Computed values

[vdW-DF] ordered Mo0.5W0.5Se2 (P-3m1, trigonal), neutral Se-on-Mo antisite, 36-site supercell (remark: doubtful): total spin magnetic moment of the cell = 0.058 Bohr magnetons, maximum local spin moment = 0.023 Bohr magnetons
[PBE] ordered MgSe0.4Te0.6 (100) (C2/m, monoclinic), 18.3 Å thick film: ionisation energy = 5.1 eV